## InGaAl4N6 [Cm, #8]
vdW-DF3-opt2 results
mean atomic volume: 11.5 A^3/atom

## Sr2AlNbO6 [P4/mmm, #123]
SCAN+rVV10 results
mean atomic volume: 11.9 A^3/atom

## ordered Mg0.5Zn0.5O [P4/nmm, #129], at 2 GPa
WC results
mean atomic volume: 9.5 A^3/atom

## Zr2ZnIn [Cmmm]
DFT (r2SCAN) results
mean atomic volume: 20.3 A^3/atom

## B5N2PAs2 [R3m, #160]
PET-OMAD-S (machine-learned potential) results
mean atomic volume: 10.0 A^3/atom

## Mg3MnO4 [Pm-3m]
SevenNet-l3i5 (machine-learned potential) results
mean atomic volume: 10.2 A^3/atom

## BaHSCl [P63mc, #186]
DFT (r2SCAN) results
mean atomic volume: 26.4 A^3/atom

## ordered Zr0.5Ti0.5CoSi [Imma, #74]
hybrid DFT (HSE06) results
mean atomic volume: 13.9 A^3/atom